Simulation summary

Calculations on LaNi2Pt in R-3m with r²SCAN yield a mean La Bader volume of 21.9 Å³, a mean Ni Bader volume of 14.1 Å³ and a mean Pt Bader volume of 24.1 Å³. With r²SCAN, we obtain for Ca3Ag2Al4 in C2/m a free-carrier plasma energy without interband screening of 3.62 eV, a minimum unscreened plasma energy over polarizations of 2.82 eV, an energy of the lowest plasmon mode of 11.93 eV, a plasmonic figure of merit −ε′/ε″ at 633 nm of 0.66, a solar-weighted absorptance of an optically thick sample of 38 % and a light transmittance τv of a 10 nm layer of 28 %.